Simulation summary

amorphous InGaZnO4 of low density (5.53 g/cm³), O atom (bonded to 2 In and 2 Ga; 3.76 Å from the defect) at an O vacancy (charge +2; the missing O was bonded to 2 In, 1 Ga and 1 Zn; nearest metals Zn at 2.2 Å, In at 2.5 Å, In at 2.6 Å, Ga at 3.0 Å and Ga at 3.3 Å) by HSE06 on r²SCAN geometries (remark: such values missed their lab check; a learned potential made the glass; includes a lasting rearrangement of the glass) => quadrupole coupling C_Q of ¹⁷O -2.60 MHz